compound & system & functional & remark & closest O···Cu contact, O of the molecule to Cu of the surface [Å] & z(Ru, precursor) − z(top heavy atom, undisturbed layer) [Å] & net Bader charge of the adsorbed molecule [e] \\
\hline
bare Cu(111) & RuO4 adsorbed on a full inhibitor layer of methanethiol (bound by MeSH → CH3S* + ½ H2; 6.1 per nm²), less one molecule per cell,, 1.48 nm² cell & r²SCAN+rVV10 & the inhibitors move aside, over an unknown barrier & 1.91 & -0.4 & -1.47 \\